Calculated properties

r2SCAN run on AuScAs₂O₇ (space group C2) finished: field gradient Vzz (Au) = -24.7 ×10²¹ V/m², field gradient's asymmetry (Au) = 0.17, quadrupole coupling size (Au) = 327 MHz, highest NQR line (Au) = 164 MHz
r2SCAN+rVV10 with HSE06 band edges run on hexagonal antiperovskite Ba₃SbN (space group P6₃/mmc), N vacancy defect (remark: further charges may be stable) finished: emission width at 300 K (electron capture at charge +3) = 0.35 eV
r2SCAN run on amorphous Sc0.8Mg0.2O1.4 on 4H-SiC (remark: a learned potential made the glass) finished: insulator density = 3.576 g/cm³, insulator's optical permittivity = 3.967
r2SCAN with spin–orbit coupling run on YPaV₂O₈ (space group I4̄m2) finished: magnetic anisotropy constant = -0.073 MJ/m³, magnetic anisotropy energy = -0.074 meV per magnetic atom
r2SCAN run on HfMoCr (space group Imma) (remark: The state that began with all its spins parallel has lost its moments, and lies 49 meV per spin above this order in r2SCAN, which is far less than parallel spins do in the model. So its spins don't follow the model, and none of these values can be relied on) finished: slowest magnon speed = 74 km/s
HSE06 with spin–orbit coupling run on Cu₂ZnSiSe₂S₂ (space group Fmm2), hole transport finished: highest power factor over relaxation time (300 K) = 18 ×10¹⁰ W/(m K² s), highest power factor over relaxation time (600 K) = 47 ×10¹⁰ W/(m K² s), highest power factor over relaxation time (900 K) = 72 ×10¹⁰ W/(m K² s)
r2SCAN+U shifted to the HSE06 gap run on LiAg₂MnCl₆ (space group P1) finished: direct absorption at 589 nm = 6.7 per μm
r2SCAN+U run on PrCu3Fe4O12 (space group Im-3), at 300 K finished: four phonon percent of heat carrying phonons scattering = 5, tunnelling percent of conductivity = 5
r2SCAN with HSE06 band edges run on Al₅C₃N (space group P6₃/mmc), N on the C site, defect at 4f (1/3, 2/3, 0.14), optimal synthesis conditions for its formation (remark: further charges may be stable) finished: formation energy with Fermi level in mid gap = -0.37 eV
r2SCAN run on HfPt₂Cu (space group Pmmn) finished: field gradient Vzz (Hf) = 9.71 ×10²¹ V/m², field gradient's asymmetry (Hf) = 0.10, quadrupole coupling size (Hf) = 791 MHz, highest NQR line (Hf) = 169 MHz, field gradient Vzz (Pt) = -10.8 ×10²¹ V/m², field gradient's asymmetry (Pt) = 0.38
HSE06 run on MgCoSi₂O₆ (space group C2/c) finished: calculated band gap = 4.62 eV
r2SCAN run on Y3RhN (space group Cmcm) finished: nearest neighbours (Y–N) = 2.43 Å, nearest neighbours (Y–Rh) = 2.82 Å
PBEsol run on MnPd₅ (space group P6̄2m) finished: currents spin polarisation towards the majority = -4 %
r2SCAN run on Sc₆IrPt₅ (space group Cmmm), 193Ir Mössbauer spectrum finished: quadrupole splitting (Ir) = 0.14 mm/s
r2SCAN run on Sr₂PtGe₃ (space group Pmm2) finished: field gradient Vzz (Pt) = 21.2 ×10²¹ V/m², field gradient's asymmetry (Pt) = 0.32
r2SCAN run on Sc₂IrPt (space group P4/mmm), 193Ir Mössbauer spectrum finished: quadrupole splitting (Ir) = -1.58 mm/s, field gradient Vzz (Ir) = -10.2 ×10²¹ V/m², field gradient's asymmetry (Ir) = 0.00